crystal & symmetry & case & theory & remark & result \\
\hline
Nb$_{3}$Sb$_{2}$Te$_{5}$ & I$\bar{4}$3m & substitutional tantalum on the niobium site, 1 of 12 replaced & CAM-B3LYP & doubtful: the step to a band edge, which was taken from another method's bands, may not hold here & calculated width of the largest electronic gap close to E$_{F}$ 3.579 eV; calculated electronic gap between occupied and empty levels 3.579 eV \\
In$_{4}$AlP$_{2}$As$_{3}$ & Imm2 & neutral phosphorus-site vacancy (next to 4 In), 30-atom supercell, elemental reference states & r2SCAN+D3(BJ) & - & defect formation enthalpy ΔH$_{f}$ 2.97 eV \\
intermetallic NiAgCu$_{2}$Al$_{6}$(11$\bar{2}$0) slab & P3m1 & 4.1-Å-thick slab & HSE06 & - & calculated E$_{g}$ 0.00 eV \\
Pb$_{3}$Sn$_{2}$SSe$_{4}$(100) slab & I4/mmm & 6.4-Å-thick slab & LDA & doubtful: it includes the strain energy of another functional's geometry & surface energy per unit area 0.63 J/m² \\
diiron boride(100) slab & I4/mcm & 10.0-Å-thick slab & PBEsol & - & surface energy per unit area 3.75 J/m² \\
Ta$_{2}$Sn$_{3}$SSe$_{9}$ & P1 & neutral selenium-site vacancy (site 1 of 9), supercell size: 30 atoms & r2SCAN+D3(BJ) & - & mean outward relaxation of the nearest neighbours around the defect 0.405 angstrom; max. displacement of host atoms 0.592 angstrom \\
Ba$_{2}$Ti$_{2}$O$_{5}$ (barium titanium oxide) & P4/mmm & neutral barium-on-titanium antisite defect, supercell size: 36 atoms & r2SCAN & - & DOS near E$_{F}$ (about ±0.4 eV) 0.323 states/eV per atom \\
PdNi$_{3}$B$_{2}$ (palladium nickel boride) & Fmm2 & neutral palladium-site vacancy, supercell size: 36 atoms & r2SCAN & - & DOS near E$_{F}$ (about ±0.4 eV) 0.581 states/eV per atom \\
KMoPO5Cl & P4/nmm & (100) surface, 9.7 Å film & PBEsol & - & ionization potential (IP) 5.02 eV \\
orthorhombic silicon diselenide & - & substitutional magnesium on the silicon site, 1 of 12 replaced & r2SCAN+D3(BJ) & doubtful: the moment doesn't fit the electron count, so bands are partly filled on this k-mesh & total magnetic moment per cell 1.792 μ_B; largest atomic spin magnetic moment 0.156 μ_B \\
HfSn$_{4}$S$_{9}$Se & - & neutral selenium-on-sulfur antisite defect (site 3 of 9) in a sheet, supercell size: 30 atoms & r2SCAN & - & calculated width of the largest electronic gap close to E$_{F}$ 0.918 eV; calculated electronic gap between occupied and empty levels 0.918 eV \\
Sc2ZrZn & P4/mmm & (110) surface, 9.0 Å film & r2SCAN & - & surface energy per unit area 1.33 J/m² \\
cesium hexachloroantimonate & R$\bar{3}$ & neutral chlorine-site vacancy, supercell size: 32 atoms & evGW0@r2SCAN & - & calculated electronic gap between occupied and empty levels 2.747 eV \\
tripotassium hydrogen diselenate & C2/m & - & r2SCAN & - & electron effective mass 0.59 m_e \\
Ga6Al2As3Sb5 & Pm & neutral Sb-on-Al antisite (next to 3 As and 1 Sb), 32-atom cell, from the pure elements & SevenNet-0 (machine-learned potential) & - & defect formation enthalpy ΔH$_{f}$ 1.29 eV \\
RuTlF6 & R-3m & - & PBEsol & - & heat of formation -1.83 eV/atom \\
RbMgSbBr$_{6}$(11$\bar{2}$0) slab & P312 & 14.1-Å-thick slab & HSEsol & doubtful: it includes the strain energy of another functional's geometry & surface energy per unit area 0.12 J/m² \\
Zr6VGa2 & P-62m & - & HSE06 & doubtful: it includes the strain energy of another functional's geometry & heat of formation -0.27 eV/atom \\
Cs2AgAuF6 & I4/mmm & - & PBEsol & - & bulk modulus B 32 GPa \\
In$_{3}$B$_{2}$PAs$_{4}$ & Imm2 & - & PBEsol & - & lowest ω$_{opt}$(Γ) (< 0 if imaginary) 25.53 cm⁻¹ \\
intermetallic TiRu$_{2}$NiAl$_{2}$ & P4mm & substitutional hafnium on the titanium site, 1 of 4 replaced & r2SCAN & - & energy of substitution 0.36 eV \\
Sc6IrAs2 & P-62m & - & PBEsol & - & DOS near E$_{F}$ (about ±0.2 eV) 1.256 states/eV per atom; Hill-averaged shear modulus G$_{H}$ 45.03 GPa; Young's modulus (Voigt–Reuss–Hill average) 116.5 GPa; C11 146.4 GPa; C12 78.37 GPa; C13 67.25 GPa \\
Ni$_{8}$ZnHg$_{5}$Ge$_{2}$ (nickel zinc mercury germanide) & Amm2 & - & PET-OMat-S (machine-learned potential) & - & atomic volume 14.7 A^3/atom \\
SrLa5In4 & P4/mmm & - & PBEsol & - & bulk modulus B 35 GPa \\
intermetallic ZrAuCu$_{3}$Ni & R3m & - & EAM (force field) & - & Hill-averaged shear modulus G$_{H}$ 51.82 GPa; Young's modulus (Voigt–Reuss–Hill average) 139.3 GPa; highest zone-center phonon frequency of the computed cell 366.0 cm⁻¹; energy relative to the composition-weighted average of ZrAuCu$_{4}$ and ZrAuNi$_{4}$ in their F$\bar{4}$3m forms 6.540 meV atom⁻¹; VRH Poisson's ratio 0.344; polycrystalline longitudinal elastic wave velocity v$_{l}$ 4.475 km/s \\
CoNi5 & P4/mmm & - & HSE06 & - & DOS near E$_{F}$ (about ±0.2 eV) 0.436 states/eV per atom; spin polarization P close to the Fermi level -54.38 %; largest atomic spin magnetic moment 2.129 μ_B \\
HfTaGe (hafnium tantalum germanide) & I4/mmm & substitutional zinc on the germanium site, 1 of 10 replaced & PBEsol & - & energy of substitution 1.79 eV \\
Hf2ZrSnSe8 & P3m1 & Al substituting for Sn, 1 in 4 & r2SCAN+rVV10 & doubtful: it includes the strain energy of another functional's geometry & energy of substitution -0.40 eV \\
Zr$_{2}$O (zirconium oxide) & - & (010) film, about 8 Å thick, with tin in place of the outermost zirconium & HISS & - & calculated E$_{g}$ 0.00 eV \\
Au7In3 & P-3c1 & Hg substituting for Au (next to 7 Au and 3 In), 1 in 42 & r2SCAN & - & energy of substitution 0.50 eV \\
Y$_{2}$Cr$_{3}$FeCo$_{2}$C$_{2}$ & Fmmm & - & HSE06 & not the ground state; doubtful: the cell isn't fully relaxed & atomic volume 14.0 A^3/atom \\
intermetallic Ti$_{3}$Rh(001) slab & Cmcm & 8.8-Å-thick slab & vdW-DF3-opt1 & doubtful: it includes the strain energy of another functional's geometry & surface energy per unit area 2.24 J/m² \\